Computed values

PBEsol predicts that TiInN₂ (R-3m, No. 166) has a magnetic moment per atom of 0.00 Bohr magnetons per atom.
r2SCAN+rVV10 gives Sc2GeAs (Cmcm) a magnetic moment per atom of 0.00 Bohr magnetons per atom.
r2SCAN predicts that BiPr₂N (P4/nmm, No. 129) (remark: 4f moments left out) has a magnetic moment per atom of 0.00 Bohr magnetons per atom.
r2SCAN predicts that Sc₄CaSi₃O₁₃ (P6₃, No. 173) has a magnetic moment per atom of 0.00 Bohr magnetons per atom.
HSEsol predicts that Nb₂TiO₆ (Pmn2₁, No. 31) has a magnetic moment per atom of 0.00 Bohr magnetons per atom.
r2SCAN gives Al₂TmGe₂ (P-3m1, No. 164) (remark: 4f moments left out) a magnetic moment per atom of 0.00 Bohr magnetons per atom.
r2SCAN predicts that hexagonal CdSe has a magnetic moment per atom of 0.00 Bohr magnetons per atom.
r2SCAN+rVV10 gives ordered Mg₀.₅Cd₀.₅SiAs₂ (I-4, No. 82) a magnetic moment per atom of 0.00 Bohr magnetons per atom.
r2SCAN gives IrNiB (P2₁/m, No. 11) a magnetic moment per atom of 0.00 Bohr magnetons per atom.
r2SCAN predicts that hexagonal perovskite RbMgH3 (P63/mmc) has a magnetic moment per atom of 0.00 Bohr magnetons per atom.
HSE06 gives PdNaF₃ (Pnma, No. 62) a magnetic moment per atom of 0.00 Bohr magnetons per atom.
r2SCAN gives SrCl₄ (P-1, No. 2) a magnetic moment per atom of 0.00 Bohr magnetons per atom.
r2SCAN+rVV10 gives InHg₂AgTe₄ (I-42m, No. 121) a magnetic moment per atom of 0.00 Bohr magnetons per atom.
r2SCAN gives InAu₂Ba (Pnma, No. 62) a magnetic moment per atom of 0.00 Bohr magnetons per atom.
r2SCAN predicts that Fe₁₃Ge₂ (P-1, No. 2) has a magnetic moment per atom of 2.23 Bohr magnetons per atom.
r2SCANh gives Zn3TeS2 (Cc) a magnetic moment per atom of 0.00 Bohr magnetons per atom.